DFT results

When tetragonal Ge2NiPtZr2 in #115 is calculated with PET-OMat-S (machine-learned potential), the average volume per atom is 18.5 Å³ per atom.

We ran r2SCAN+D4 on a substitutional Bi impurity at the Si site in rhombohedral silicon carbide in #160 ((111)-oriented, in-plane biaxial strain of +2%, 1 of 16 sites doped) (remark: doubtful) and found that its cell spin magnetic moment is 0.103 Bohr magnetons and its largest atomic spin magnetic moment is 0.005 Bohr magnetons.

When a neutral H interstitial in delta′-dititanium nitride (supercell of 30 atoms, under titanium-rich conditions) is calculated with PBE, the defect formation enthalpy ΔH_f is -0.58 eV.

We ran PBEsol on the (110) tetragonal Hf2N5Ti2Zr surface in #139 (8.8 Å thick layer) and found that its density of states within about 0.2 eV of the Fermi energy is 0.454 states/eV per atom.

We ran WC on a substitutional Ti impurity at the Ga site (next to 4 Sb) in triclinic AsGa2In2Sb3 in #1 (sublattice concentration 1/8) (remark: doubtful: the moment doesn't fit the electron count, so bands are partly filled on this k-mesh) and found that its cell spin magnetic moment is 0.750 Bohr magnetons and its largest atomic spin magnetic moment is 0.816 Bohr magnetons.

When triclinic H2MgO5W in #2 is calculated with r2SCAN (remark: doubtful: it includes the strain energy of another functional's geometry), the ΔE_f is -2.11 eV atom⁻¹.

When the (100) surface of YAl4N5 in C2/m (17.4 Å film) is calculated with PBEsol, the average nearest-neighbor distance is 1.987 Å, the height difference between the highest and lowest nuclei in the film is 16.75 Å and the min. internuclear distance is 1.860 Å.

When the (110) orthorhombic CoMnPd2 surface in #47 (4.4 Å thick layer) is calculated with PBE, the computed VBM–CBM gap is 0.00 eV.

When a substitutional B impurity at the Si site (site 4 of 11) in orthorhombic Ge3Si11 in #44 (with 9.09% boron) is calculated with PBE (remark: doubtful), the cell spin magnetic moment is 0.020 Bohr magnetons and the largest atomic spin magnetic moment is 0.003 Bohr magnetons.

We ran PBE+U on a neutral Ni vacancy (site 2 of 3) in Ni3SO6 in R3 (40-atom cell) and found that its cell spin magnetic moment is 8 Bohr magnetons and its largest atomic spin magnetic moment is 1.797 Bohr magnetons.

When the (101) collapsed tetragonal Ca122 surface in #139 (3.7 Å thick layer) is calculated with PBEsol (remark: doubtful), the ionization energy is 4.78 eV.

When RuCoGaAl in P4mm is calculated with SevenNet-0 (machine-learned potential), the modulus of rigidity (Hill average) is 59.19 GPa, the Young's modulus (Voigt–Reuss–Hill average) is 161.5 GPa, the C11 is 258.1 GPa, the C12 is 165.7 GPa, the C13 is 170.6 GPa and the C33 is 251.2 GPa.

We ran r2SCAN on rhombohedral CdHgTe2 in #160 and found that its average volume per atom is 35.4 Å³ per atom.

When a substitutional W impurity at the Hf site in orthorhombic HfSi4Ti in #22 (sublattice concentration 1/6) is calculated with r2SCAN, the density of states within about 0.4 eV of the Fermi energy is 0.288 states/eV per atom.

In experiments on K (bcc, Im-3m), the mean surface energy is 0.149 J/m². We ran PBEsol on the (10-10) dhcp potassium surface (8.2 Å thick layer) (remark: doubtful: it includes the strain energy of another functional's geometry) and found that its surface energy per unit area is 0.13 J/m^2.

When a substitutional N impurity at the O site (4-fold site) in fergusonite yttrium niobate in #15 (with 12.5% nitrogen) is calculated with PBE, the cell spin magnetic moment is 1 Bohr magnetons.